Computed values

HSE03 predicts that NiAs-type SnCu (No. 194) (biaxially strained by +2.4% in the (10-10) plane) has a calculated band-gap energy of 0.00 eV.
HSE06 hybrid DFT gives AgTlSe (No. 62) (biaxially strained by -2.4% in the (010) plane) a d$_{max}$ from Ag to its first coordination shell of 2.905 Å and a perpendicular strain ε$_⊥$ along the (010) normal of 2.731 %.